NaCaAsO4 in I-4, tetragonal by r²SCAN-L -> energy of formation -2.1 eV/atom
gallium scandium indium nitride (GaScIn2N4) in Cmmm, orthorhombic by DFT-HSE06 -> energy of formation -0.3 eV/atom
intermetallic Ta2CoRu5 in I4/mmm, tetragonal by DFT (LDA) -> energy of formation -0.2 eV/atom
intermetallic TiCoAgCu in F-43m, cubic by MACE-MPA-0 (machine-learned potential) -> energy of formation 0.1 eV/atom
strontium zinc nitride (SrZn2N2) in P-3m1, trigonal by DFT-PBEsol -> energy of formation -0.4 eV/atom
In2Al2PSb3 in R3m, rhombohedral by GAM -> energy of formation 0.2 eV/atom
Cd2SnS4 in I-42m by DFT (LDA) -> energy of formation -0.6 eV/atom
rubidium zinc chloride in I4/mmm, tetragonal by DFT-HSE06 -> energy of formation -1.7 eV/atom